DFT results

Compound; Symmetry; Method; Remark; Orientationally averaged effective hole mass (harmonic average) [m0]
PtHfBa₂O₆; Fm3̄m; DFT-PBEsol; doubtful; 1.921
BiRhHf; F4̄3m; HLE16; doubtful: the gap is so narrow that the bands may be inverted; 0.190